We ran r²SCAN+U on Lu2Bi2Ti3O12 (P21/c) and found that its shear elastic modulus is 63 GPa and its Young's modulus of elasticity is 164 GPa.
When NaAu3Ga4S8 (Pbam) (gap: own, wavelength: 589, thickness: 500) is calculated with r²SCAN with independent particles and r²SCANh's gap, at 589 nm, the real part of the refractive index at 589 nm (provided the direct gap exceeds the photon energy) is 2.54 and the double refraction at 589 nm (if that is longer than the direct-gap wavelength) is 0.298.
We ran r²SCAN+rVV10, for its lowest face on In3Se4 (R-3m) and found that its surface energy is 0.14 J/m2 and its WF is 5.17 eV.
We ran r²SCAN on YAg2Zn2(AsO4)3 (I41/acd) (temperature: 300) and found that its c-axis lattice thermal conductivity at room temperature from the Boltzmann transport equation with r2SCAN is 2.13 W/(m K).